- hydroxylated alpha-phase Al2O3 (0001) with 15.3 × 10¹⁴ bridging OH groups per cm², surface Al atom (bonded to 5 O, and to O of the adsorbate; 0.9 Å below the adsorbate-free surface's top heavy atom) beside the adsorbed product of the step OH* + MeSO3H → O3SMe* + H2O, 0.73 nm⁻² coverage: r²SCAN on r²SCAN+rVV10 geometries (remark: the product may have lower forms) Bader charge of Al (ground state) 2.51 e, Bader charge of Al (with the core hole, counting its charge) 2.99 e